First-principles data

| compound | symmetry | system | method | remark | result |
|---|---|---|---|---|---|
| FeSbO4 | P21/c | - | a test of r2SCAN+U's magnetic order (no splitting calculated) | - | HSE06 mean altermagnetic band splitting 0.000 eV |
| AlGe5 (aluminum germanide) | P-1 | - | r2SCAN | - | total magnetic moment per atom 0.00 μB per atom |
| NaLiCuOF2 | P1 | - | r2SCAN | the magnetic order is undecided | maximum on-site magnetic moment 0.67 μB; Js 0.19 T; abs(P(EF)) 4 %; E(lowest non-FM order) − E(FM) 0.0 meV per magnetic atom |
| Sc3InSe4 (scandium indium selenide) | R-3m | - | r2SCAN+rVV10 | - | volume 22.5 Å3/atom |
| Co3Si | I-4 | - | r2SCAN | - | total magnetic moment per atom 1.00 μB per atom |
| NiPd8B (nickel palladium boride) | C2/m | - | PBEsol | the magnetic order is undecided | maximum on-site magnetic moment 0.89 μB; Js 0.00 T; abs(P(EF)) 0.00 %; E(lowest non-FM order) − E(FM) 0.0 meV per magnetic atom |
| ordered W0.875Mo0.125 | R-3m | - | r2SCAN | - | formation energy 0.00 eV per atom |
| InGaGe2Te | C2221 | - | r2SCAN+rVV10 | - | theoretical density 5.48 g/cm^3; E_hull (compound itself excluded from the hull) 45 meV/atom; cohesive energy (E_coh) 3.39 eV per atom |
| Hf5B2 (hafnium boride) | P-6m2 | - | r2SCAN | - | theoretical density 12.72 g/cm^3; E_hull (compound itself excluded from the hull) 21 meV/atom; cohesive energy (E_coh) 6.75 eV per atom; electronic DOS g(EF) 0.42 per eV per atom |
| MnFeB (manganese iron boride) | Cmcm | (131) slab | r2SCAN | - | work function 4.12 eV |
| TaRh6Sb (tantalum rhodium antimonide) | Pmma | - | r2SCAN | - | total magnetic moment per atom 0.00 μB per atom |
| BaCrVOS2 | Imma | - | r2SCAN | - | volume 18.2 Å3/atom |